{"compound": "O3Y2", "space_group": "Pccn, orthorhombic", "method": "PBE0@PBE", "calculated band gap [eV]": 5.51, "measured": "O3Y2 (Ia-3): band gap = 5.6 eV (approximate value)"}
{"compound": "Mg2ZnO3", "space_group": "Immm", "system": "(010) surface, 8.6 Å film", "method": "PBEsol0", "calculated band gap [eV]": 4.66}